First-principles data

| Formula | System | Functional | Remark | QTAIM charge of the Ga atom [e] | Σq_Bader over the ligands [e] | Displacement of the Ga atom away from the surface [Å] | Bond length from the Ga atom to its nearest bonded surface atom [Å] | Remaining surface coordination of the Ga atom, ligands excluded |
|---|---|---|---|---|---|---|---|---|
| GaF3(01-12) surface at a six-coordinate site | top Ga atom (originally bonded to 6 F) carrying 3 HCOO (the surface has 3 F fewer), surface area of 2.01 nm² per cell | r2SCAN+rVV10 | a state may be metastable | 2.18 | -1.89 | -0.01 | 1.87 | 3 |